Calculated properties

According to HSE06 hybrid DFT, the (V_In–Si_Ga) defect complex in IGZO [#10] (with its cations ordered, on the In site with 6 O neighbours at a mean 2.19 Å, net spin 2 μB at charge 0 and 1 μB at charge -1) (remark: one charge is never the lowest (negative U); the same atoms are lower as another defect) has a ΔQ (0/-1) of 2.89 amu^½ Å and a maximum atomic displacement between charge states 0 and -1 of 0.18 angstrom. At the r2SCAN meta-GGA level, Hf impurity at the Σ9 (221)[1-10] symmetric tilt grain boundary in body-centered cubic Mo (substituting for Mo 3.8 Å from the boundary plane, one solute atom per 0.89 nm²) (remark: this method missed its lab check) shows a segregation energy relative to a substitutional site in bulk Mo (negative = favorable segregation) of -0.05 eV. According to LAK on r²SCAN geometries, an O atom (neighbours Ga at 1.83 Å (which has 4 O), Ga at 1.84 Å (4 O), Zn at 2.08 Å (4 O); 2.72 Å from the defect) at interstitial H (charge -1; as H on metal; nearest metals Zn at 1.7 Å, Zn at 1.8 Å, Ga at 3.0 Å, Ga at 3.1 Å and Ga at 3.1 Å) in amorphous ternary oxide containing gallium and zinc in a mole ratio of 1 to 1 (remark: such values missed their lab check; a learned potential made the glass; usually not the lowest form at this charge) has a ¹⁷O quadrupole coupling constant (C_Q) of 4.60 MHz and a quadrupolar asymmetry of 0.62. According to DFT-LDA, Co occupying Al sites at a symmetric tilt boundary in CsCl-type NiAl (Σ = 5, boundary plane (210), tilt axis [001]) (2.73 solute atoms per nm²) (remark: the functionals differ on the solute's moment) has a magnetic moment of the Co solute of 0.67 μB.